Sr2YGaS5 (space group Cmc21) | r2SCAN | ΔHf: -2.02 eV per atom
C5H4ClN2O2Rh (space group P21/c) | r2SCAN+rVV10 | nearest-neighbour N–H distance: 1.02 Å | nearest-neighbour C–H distance: 1.08 Å | nearest-neighbour C–O distance: 1.14 Å | nearest-neighbour C–N distance: 1.34 Å | nearest-neighbour Rh–C distance: 1.83 Å | nearest-neighbour Rh–Cl distance: 2.39 Å
BaNpCl6 (space group R-3) | r2SCAN+rVV10 | ΔHf: -2.47 eV per atom
Sc6TeO12 (space group R-3) | r2SCAN | pressure derivative of the band gap: 30.9 meV/GPa | calculated dE_g/d ln V: -5.51 eV | calculated rate of change of the minimum vertical gap with the natural logarithm of volume: -5.52 eV | bulk modulus −V(∂P/∂V): 178 GPa